Computed values

optB88-vdW predicts that the nickel gold arsenide NiAu₃As₈ (R-3, no. 148) has a density of states within about 0.4 eV of the Fermi level of 0.413 states/eV per atom.
r2SCAN+SOC predicts that the barium silver antimonide BaAg₄Sb₂ (P4₂/mnm, no. 136) has a density of states within about 0.4 eV of the Fermi level of 0.213 states/eV per atom.
HSE06 predicts that a Mg substitutional on Ca in intermetallic Ca₂PtAl₃ (R-3m, no. 166) (12.5% Mg-doped) has a density of states within about 0.4 eV of the Fermi level of 0.345 states/eV per atom.
PBEsol gives the lanthanum gallium telluride La₂GaTe (Cmcm, no. 63) a density of states within about 0.4 eV of the Fermi level of 0.827 states/eV per atom.
HSE06 gives an Al substitutional on Cu (next to 4 Cu and 8 Rh) in intermetallic Rh₄Cu₅ (I4/mmm, no. 139) (sublattice concentration 1/15) a density of states within about 0.4 eV of the Fermi level of 0.632 states/eV per atom.
r2SCAN gives a Co substitutional on Pd in palladium telluride PdTe₂ (P-3m1, no. 164) (sublattice concentration 1/9) a density of states within about 0.4 eV of the Fermi level of 0.445 states/eV per atom.
HSE06 predicts that Bi substituting for Pt (next to 1 S, 1 Se and 4 Te) in Pt4SSe4Te3 (P1) (1 in 8) has a density of states within about 0.4 eV of the Fermi level of 0.199 states/eV per atom.
r2SCAN predicts that a Sc substitutional on Hf in hafnium silicide Hf₂Si (I4/mcm, no. 140) (sublattice concentration 1/16) has a density of states within about 0.4 eV of the Fermi level of 0.467 states/eV per atom.
BLYP predicts that a neutral Bi vacancy (site 1 of 3) in Bi5S7 (C2/m) (36-atom cell) has a density of states within about 0.4 eV of the Fermi level of 0.021 states/eV per atom.
HSE06 gives the cadmium palladium telluride CdPd₁₇Te₁₂ (Amm2, no. 38) a density of states within about 0.4 eV of the Fermi level of 0.399 states/eV per atom.
BEEF-vdW gives intermetallic Ca₂AgAuPb₄ (P-4m2, no. 115) a density of states within about 0.4 eV of the Fermi level of 0.480 states/eV per atom.
HISS gives a neutral B interstitial in MgNi4Zn (F-43m) (24-atom cell) a density of states within about 0.4 eV of the Fermi level of 0.458 states/eV per atom.
HSE06 predicts that Hf₃Ti₄C₃N₄ (I4mm, no. 107) has a density of states within about 0.4 eV of the Fermi level of 0.245 states/eV per atom.
PBEsol gives a neutral Ag vacancy (site 2 of 2) in PdAg2 (Pnma) (36-atom cell) a density of states within about 0.4 eV of the Fermi level of 0.386 states/eV per atom.
optPBE-vdW gives neutral Ca on the Au site in intermetallic CaMg₂Au₂ (P4/mmm, no. 123) (30-atom supercell) a density of states within about 0.4 eV of the Fermi level of 0.501 states/eV per atom.
PBEsol gives a neutral vacancy on the Zn sublattice in intermetallic Mg₅Zn (R32, no. 155) (48-atom supercell) (remark: doubtful) a density of states within about 0.4 eV of the Fermi level of 0.349 states/eV per atom.